Calculated properties

Formula; Symmetry; Case; Method; Remark; Result
AlCp adsorbed on Al-terminated Al3Ta(110); -; -; rev-vdW-DF2; this method missed its lab check; "formation energy (against AlCp(g)) -1.43 eV; formation energy, ΔE_form, using solid Al, CH4 gas and H2 gas as references 5.30 eV"
amorphous In-Ga-Zn-O (In:Ga:Zn = 4:1:1); -; "O atom (bonded to 2 In, 1 Ga and 1 Zn; 3.88 Å from the defect) at an O vacancy (charge +2; the missing O was bonded to 3 In and 1 Zn; nearest metals Zn at 2.1 Å, In at 2.4 Å, In at 2.7 Å, In at 2.8 Å and Ga at 3.2 Å)"; r²SCAN; "such values missed their lab check; a learned potential made the glass; includes a lasting rearrangement of the glass"; "¹⁷O quadrupole coupling C_Q (eQV_zz/h) 2.42 MHz; EFG tensor asymmetry 0.40"
acetic acid adsorbed on bare β-Ga2O3(010); -; undissociated, 0.73 molecules/nm²; r2SCAN+rVV10; "the surface is metastable, as it has a lower form; at best metastable, as a reacted form is lower in r2SCAN+rVV10; a bond of the surface opens"; "Q_Bader(adsorbate), net -0.14 e; ΔE_vac on adsorption -0.12 eV"
diamond (C); -; Mg_{C}, +1 charge state, S = 3/2, nearly tetrahedral (Td) symmetry; DD-PBE0 on HSE06 geometries; -; "total carbon spin population 2.81 electrons; total magnesium spin population 0.19 electrons"
GaN; #186; Ge replacing Ga at a mixed edge–screw threading dislocation with an a+c Burgers vector, 1/3⟨11-23⟩(1-100) slip system, dislocation line along [0001], lowest-energy core configuration found, 1 defect per 10.4 Å of dislocation length; r²SCAN; "this method missed its lab check in Si; may not be converged with the cell's size"; E_b to the dislocation (q = +1, E_b > 0 attractive) 0.69 eV
H at an interstitial site in amorphous In-Ga-Zn oxide (In:Ga:Zn = 3:1:2 at. ratio); -; mean over sites, Fermi level at the conduction band minimum, against ½H2; HSE06 (relaxed in HSE06); "a learned potential made the glass; not checked against measurements"; "ΔE_f (charge +1) -0.94 eV; E_form at charge -1 (only hydride sites included at charge -1) 1.22 eV"
gas-phase dissociative ionization e⁻ + MoO2Cl(OiPr) → MoO2Cl + OiPr⁺ (rearranged) + 2 e⁻; -; -; B2GP-PLYP-D3(BJ)//ωB97X-D3(BJ); not checked against measurements; E_th (thermochemical, 0 K) 10.13 eV
amorphous InGaZnO4 of low density (5.24 g/cm³); -; "O atom (bonded to 2 In and 1 Zn; 3.93 Å from the defect) at an O vacancy holding one H (charge +1; as H on metal; the missing O was bonded to 1 In, 2 Ga and 1 Zn; nearest metals Ga at 2.0 Å, Ga at 2.0 Å, Zn at 2.1 Å, In at 2.4 Å and Zn at 3.7 Å)"; HSE06 on r2SCAN geometries; "such values missed their lab check; a learned potential made the glass; the structure isn't a minimum in HSE06"; ¹⁷O quadrupole coupling C_Q (eQV_zz/h) 5.98 MHz
MgPd5P; #123; monocrystalline with (110) top facet, current flow in the plane of that facet and normal to [1-10], zero surface specularity; r2SCAN + a Boltzmann size-effect model; "not checked against measurements; its bulk resistivity comes from a calculation that missed its lab check"; "ρ_film (5 nm, 295 K) 15.7 μΩ·cm; ρ_film (10 nm, 295 K) 12.5 μΩ·cm; ρ_film (20 nm, 295 K) 10.7 μΩ·cm"
amorphous In-Ga-Zn-O (In:Ga:Zn = 1:2:1); -; metal atom (of those within 4 Å) whose 1s level changes most at interstitial H (charge +1); HSE06 on r2SCAN geometries; "such values missed their lab check, which had only other elements; a learned potential made the glass; some sites include a lasting rearrangement of the glass"; "5-site mean of the magnitude of C_Q = eQV_zz/h for In-115 where the atom in question is In 275 MHz; smallest absolute ¹¹⁵In quadrupole coupling constant C_Q among 5 sites where the atom is In 154 MHz; maximum magnitude of the ¹¹⁵In quadrupolar coupling constant C_Q over 5 In sites 424 MHz; 1σ spread in the magnitude of C_Q(¹¹⁵In) across 5 In sites 110 MHz"
removal of one fluorine atom from an isolated CF2Cl2 molecule to leave CFCl2; -; -; r2SCAN-D4//ωB97X-D3(BJ); not checked against measurements; 0 K bond dissociation energy 4.75 eV
Ge; #227; B solute atom at an Ge lattice site, coherent TB on (111),, q = -1, with respect to the same defect in the bulk; HSE06 on r2SCAN geometries (VASP); not checked against measurements; "E_seg (hexagonal stacking, 1.2 Å from the fault midplane) 0.064 eV; E_site at d = 2.1 Å from the fault center (cubic layer) 0.016 eV; E_site at d = 4.5 Å from the fault center (cubic layer) 0.003 eV"